{"compound": "amorphous Si4O5N2 network", "system": "reaction Si-N + H2O → Si-OH + H-N of one molecule with one Si-N bond, single representative site, d(Si–N) = 1.76 Å, attacked Si coordination: 3 O + 1 N, leaving N coordination: 3 Si, ∠Si–N–Si = 111° and 119° to the breaking bond", "method": "transition-state theory on r2SCAN+rVV10", "remark": "not checked against measurements; a learned potential made the glass; the highest of 2 saddles; no tunnelling or back reaction", "log10 of the prefactor in s⁻¹ (including the zero-point term, 25 °C)": 12.8, "log10 of the rate constant in s⁻¹ (once the molecule is beside the bond, 400 °C)": -1.8, "log10 of the rate per bond in s⁻¹ (in equilibrium with the gas at 1 bar, 400 °C)": -6.1, "log10 of the prefactor in s⁻¹ (including the zero-point term, 400 °C)": 11.9, "log10 of the rate constant in s⁻¹ (once the molecule is beside the bond, 900 °C)": 3.8, "log10 of the rate per bond in s⁻¹ (in equilibrium with the gas at 1 bar, 900 °C)": -1.3}
{"compound": "hydrogenated amorphous silicon carbide (a-SiC:H, 42 at.% H, Si40C44H60 cell)", "system": "reaction Si-Si + H2 → Si-H + H-Si of one molecule with one Si-Si bond, scission of a representative 2.28 Å Si–Si bond, attacked end attached to 2 C and 2 Si, leaving end to 3 C and 1 Si at 103°, 112° and 117° relative to the scissile bond", "method": "transition-state theory on r2SCAN+rVV10", "remark": "not checked against measurements; the glass is a bond-switching model; other bonds change too; leaves out any barrier to the bond's final parting; no tunnelling or back reaction", "log10 of the prefactor in s⁻¹ (including the zero-point term, 25 °C)": 11.1, "log10 of the rate constant in s⁻¹ (once the molecule is beside the bond, 400 °C)": -7.6, "log10 of the rate per bond in s⁻¹ (in equilibrium with the gas at 1 bar, 400 °C)": -13.0, "log10 of the prefactor in s⁻¹ (including the zero-point term, 400 °C)": 10.8, "log10 of the rate constant in s⁻¹ (once the molecule is beside the bond, 900 °C)": 0.0, "log10 of the rate per bond in s⁻¹ (in equilibrium with the gas at 1 bar, 900 °C)": -4.7}
{"compound": "amorphous SiO2 containing one OH for every six silicon atoms (simulated as Si36O75H6)", "system": "reaction Si-O + HF → Si-F + H-O of one molecule with one Si-O bond, for one representative 1.62 Å Si–O bond, attacked Si coordinated by 4 O, leaving O by 2 Si, Si–O–Si angle 142°", "method": "transition-state theory on r2SCAN+rVV10", "remark": "not checked against measurements; the glass is a bond-switching model; no tunnelling or back reaction", "log10 of the prefactor in s⁻¹ (including the zero-point term, 25 °C)": 13.3, "log10 of the rate constant in s⁻¹ (once the molecule is beside the bond, 400 °C)": 2.4, "log10 of the rate per bond in s⁻¹ (in equilibrium with the gas at 1 bar, 400 °C)": -0.6, "log10 of the prefactor in s⁻¹ (including the zero-point term, 400 °C)": 12.9, "log10 of the rate constant in s⁻¹ (once the molecule is beside the bond, 900 °C)": 6.7, "log10 of the rate per bond in s⁻¹ (in equilibrium with the gas at 1 bar, 900 °C)": 2.0}
{"compound": "OSG (SiCOH) with two methyl groups per three Si atoms (modeled as Si27C18O45H54)", "system": "reaction Si-CH3 + H2 → Si-H + CH4 of one molecule with one Si-CH3 bond, attack at the Si of one SiO3C1 unit, 1.83 Å bond taken as typical, leaving C attached to 3 H and 1 Si at 109°, 110° and 113° to this bond", "method": "transition-state theory on r2SCAN+rVV10", "remark": "not checked against measurements; the glass is a bond-switching model; other bonds change too; no tunnelling or back reaction", "log10 of the prefactor in s⁻¹ (including the zero-point term, 900 °C)": 8.3}
{"compound": "amorphous HfAl2O5 network", "system": "reaction Al-O + NH3 → Al-NH2 + H-O of one molecule with one Al-O bond, at one 1.83 Å bond picked for a low transition state and for a low product, with the attacked Al bonded to 4 O, and the leaving O to 2 Al and 1 Hf at angles of 109° and 132° to the bond", "method": "transition-state theory on r2SCAN+rVV10", "remark": "not checked against measurements; a learned potential made the glass; other bonds change too; includes the molecule's move from another atom, where it may react more easily; no tunnelling or back reaction", "log10 of the prefactor in s⁻¹ (including the zero-point term, 25 °C)": 15.3, "log10 of the prefactor in s⁻¹ (including the zero-point term, 400 °C)": 14.0, "log10 of the prefactor in s⁻¹ (including the zero-point term, 900 °C)": 13.6}
{"compound": "amorphous SiBCN containing 8 atomic percent hydrogen (modeled as Si28B24N54C8H10)", "system": "reaction Si-C + H2 → Si-H + H-C of one molecule with one Si-C bond, attack on Si bonded to 3 N and 1 C, at one 1.82 Å bond chosen for a low-energy TS, the leaving C linked to 1 B and 2 Si with angles of 106° and 133° to that bond", "method": "transition-state theory on r2SCAN+rVV10", "remark": "not checked against measurements; the glass is a bond-switching model; other bonds change too; the attacked bond doesn't fully break; no tunnelling or back reaction", "log10 of the prefactor in s⁻¹ (including the zero-point term, 25 °C)": 11.6, "log10 of the prefactor in s⁻¹ (including the zero-point term, 400 °C)": 11.0, "log10 of the prefactor in s⁻¹ (including the zero-point term, 900 °C)": 10.7}
{"compound": "borosilicate glass with four B to 15 Si (modelled as Si30B8O72)", "system": "reaction Si-O + HF → Si-F + H-O of one molecule with one Si-O bond, at one 1.62 Å bond picked for a low transition state, with the attacked Si bonded to 4 O, and the leaving O to 2 Si at an angle of 130° to the bond", "method": "transition-state theory on r2SCAN+rVV10", "remark": "not checked against measurements; the glass is a bond-switching model; the attacked bond doesn't fully break; no tunnelling or back reaction", "log10 of the prefactor in s⁻¹ (including the zero-point term, 900 °C)": 12.6}
{"compound": "amorphous silicon nitride with excess silicon and 13 at.% incorporated H (SiN:H, simulated as Si52N56H16)", "system": "reaction Si-N + H2O → Si-OH + H-N of one molecule with one Si-N bond, for one representative 1.71 Å Si–N bond, attacked Si coordinated by 4 N, leaving N by 3 Si, at 105° and 117° to the breaking bond", "method": "transition-state theory on r2SCAN+rVV10", "remark": "not checked against measurements; the glass is a bond-switching model; the attacked bond doesn't fully break; no tunnelling or back reaction", "log10 of the prefactor in s⁻¹ (including the zero-point term, 25 °C)": 13.0, "log10 of the rate constant in s⁻¹ (once the molecule is beside the bond, 400 °C)": -2.1, "log10 of the rate per bond in s⁻¹ (in equilibrium with the gas at 1 bar, 400 °C)": -5.7, "log10 of the prefactor in s⁻¹ (including the zero-point term, 400 °C)": 12.1, "log10 of the rate constant in s⁻¹ (once the molecule is beside the bond, 900 °C)": 3.6, "log10 of the rate per bond in s⁻¹ (in equilibrium with the gas at 1 bar, 900 °C)": -1.1}
{"compound": "amorphous Si2N2O", "system": "reaction Si-O + H2 → Si-H + H-O of one molecule with one Si-O bond, at one 1.64 Å bond picked as typical, with the attacked Si bonded to 1 O and 3 N, and the leaving O to 2 Si at an angle of 157° to the bond", "method": "transition-state theory on r2SCAN+rVV10", "remark": "not checked against measurements; a learned potential made the glass; no tunnelling or back reaction", "log10 of the prefactor in s⁻¹ (including the zero-point term, 25 °C)": 12.6, "log10 of the rate constant in s⁻¹ (once the molecule is beside the bond, 400 °C)": -8.4, "log10 of the rate per bond in s⁻¹ (in equilibrium with the gas at 1 bar, 400 °C)": -15.1, "log10 of the prefactor in s⁻¹ (including the zero-point term, 400 °C)": 12.4, "log10 of the rate constant in s⁻¹ (once the molecule is beside the bond, 900 °C)": 0.3, "log10 of the rate per bond in s⁻¹ (in equilibrium with the gas at 1 bar, 900 °C)": -5.8}
{"compound": "P-doped amorphous SiO2 (PSG) with eight Si atoms for every P atom (simulation cell Si32P4O74)", "system": "reaction Si-O + H2 → Si-H + H-O of one molecule with one Si-O bond, for one representative 1.62 Å Si–O bond, attacked Si coordinated by 4 O, leaving O by 2 Si, Si–O–Si angle 148°", "method": "transition-state theory on r2SCAN+rVV10", "remark": "not checked against measurements; the glass is a bond-switching model; no tunnelling or back reaction", "log10 of the prefactor in s⁻¹ (including the zero-point term, 25 °C)": 11.7, "log10 of the rate constant in s⁻¹ (once the molecule is beside the bond, 400 °C)": -8.5, "log10 of the rate per bond in s⁻¹ (in equilibrium with the gas at 1 bar, 400 °C)": -14.6, "log10 of the prefactor in s⁻¹ (including the zero-point term, 400 °C)": 11.5, "log10 of the rate constant in s⁻¹ (once the molecule is beside the bond, 900 °C)": -0.1, "log10 of the rate per bond in s⁻¹ (in equilibrium with the gas at 1 bar, 900 °C)": -5.6}
{"compound": "amorphous Si28B6P4O75 (BPSG, 3 B : 2 P : 14 Si)", "system": "reaction Si-O + NH3 → Si-NH2 + H-O of one molecule with one Si-O bond, at one 1.63 Å bond in a linkage with Si–O–P angle 151°, chosen for a low saddle-point energy, nearest neighbours 4 O for the attacked Si and 1 P plus 1 Si for the leaving O", "method": "transition-state theory on r2SCAN+rVV10", "remark": "not checked against measurements; the glass is a bond-switching model; rough, as the saddle's unstable mode wasn't resolved; no tunnelling or back reaction", "log10 of the prefactor in s⁻¹ (including the zero-point term, 900 °C)": 12.8}
{"compound": "a-SiCN:H with 39 at.% H (modeled as Si36N22C28H54)", "system": "reaction Si-C + H2S → Si-SH + H-C of one molecule with one Si-C bond, single site chosen for a low-energy transition state: bond length 1.92 Å, Si under attack with 2 N and 2 C neighbors, departing C with 1 H and 3 Si neighbors and angles to the bond of 93°, 102° and 146°", "method": "transition-state theory on r2SCAN+rVV10", "remark": "not checked against measurements; the glass is a bond-switching model; a higher saddle may lie on the way; no tunnelling or back reaction", "log10 of the prefactor in s⁻¹ (including the zero-point term, 25 °C)": 11.4, "log10 of the rate constant in s⁻¹ (once the molecule is beside the bond, 400 °C)": 3.0, "log10 of the rate per bond in s⁻¹ (in equilibrium with the gas at 1 bar, 400 °C)": 0.0, "log10 of the prefactor in s⁻¹ (including the zero-point term, 400 °C)": 11.2, "log10 of the rate constant in s⁻¹ (once the molecule is beside the bond, 900 °C)": 6.4, "log10 of the rate per bond in s⁻¹ (in equilibrium with the gas at 1 bar, 900 °C)": 2.4}
{"compound": "organosilicate glass (SiCOH) with one methyl group to each Si (modelled as Si22C22O33H66)", "system": "reaction Si-O + NH3 → Si-NH2 + H-O of one molecule with one Si-O bond, at one 1.63 Å bond picked for a low transition state, with the attacked Si bonded to 3 O and 1 C, and the leaving O to 2 Si at an angle of 140° to the bond", "method": "transition-state theory on r2SCAN+rVV10", "remark": "not checked against measurements; the glass is a bond-switching model; other bonds change too; rough, as the saddle's unstable mode wasn't resolved; no tunnelling or back reaction", "log10 of the prefactor in s⁻¹ (including the zero-point term, 900 °C)": 12.3}
{"compound": "OSG (SiCOH) with one methyl group per three Si atoms (modeled as Si30C10O55H30)", "system": "reaction Si-O + NH3 → Si-NH2 + H-O of one molecule with one Si-O bond, r(Si–O) = 1.63 Å, θ(Si–O–Si) = 151°, one bond selected for low E_product, attacked Si CN = 3 (O) + 1 (C), leaving O CN = 2 (Si)", "method": "transition-state theory on r2SCAN+rVV10", "remark": "not checked against measurements; the glass is a bond-switching model; no tunnelling or back reaction", "log10 of the prefactor in s⁻¹ (including the zero-point term, 25 °C)": 12.6, "log10 of the rate constant in s⁻¹ (once the molecule is beside the bond, 400 °C)": 1.7, "log10 of the rate per bond in s⁻¹ (in equilibrium with the gas at 1 bar, 400 °C)": -3.9, "log10 of the prefactor in s⁻¹ (including the zero-point term, 400 °C)": 12.1, "log10 of the rate constant in s⁻¹ (once the molecule is beside the bond, 900 °C)": 5.9, "log10 of the rate per bond in s⁻¹ (in equilibrium with the gas at 1 bar, 900 °C)": 0.0}
{"compound": "amorphous InGaZnO4", "system": "reaction Zn-O + H2O → Zn-OH + H-O of one molecule with one Zn-O bond, at one 2.05 Å bond picked for a low transition state, with the attacked Zn bonded to 4 O, and the leaving O to 2 Ga and 2 Zn at angles of 99°, 113° and 126° to the bond", "method": "transition-state theory on r2SCAN+rVV10", "remark": "not checked against measurements; a learned potential made the glass; other bonds change too; rough, as the saddle's unstable mode wasn't resolved; no tunnelling or back reaction", "log10 of the prefactor in s⁻¹ (including the zero-point term, 25 °C)": 13.1, "log10 of the prefactor in s⁻¹ (including the zero-point term, 400 °C)": 13.1, "log10 of the prefactor in s⁻¹ (including the zero-point term, 900 °C)": 13.1}
{"compound": "CH2-bridged OSG (SiCOH) with CH2 at 25% of the bridging sites (modeled as Si32C16O48H32)", "system": "reaction Si-C + H2O → Si-OH + H-C of one molecule with one Si-C bond, attack at the Si of one SiO2C2 unit, 1.86 Å bond taken as typical, leaving C attached to 2 H and 2 Si at 108°, 110° and 118° to this bond", "method": "transition-state theory on r2SCAN+rVV10", "remark": "not checked against measurements; the glass is a bond-switching model; no tunnelling or back reaction", "log10 of the prefactor in s⁻¹ (including the zero-point term, 25 °C)": 13.7, "log10 of the rate constant in s⁻¹ (once the molecule is beside the bond, 400 °C)": -6.3, "log10 of the rate per bond in s⁻¹ (in equilibrium with the gas at 1 bar, 400 °C)": -9.1, "log10 of the prefactor in s⁻¹ (including the zero-point term, 400 °C)": 12.5, "log10 of the rate constant in s⁻¹ (once the molecule is beside the bond, 900 °C)": 1.3, "log10 of the rate per bond in s⁻¹ (in equilibrium with the gas at 1 bar, 900 °C)": -2.8}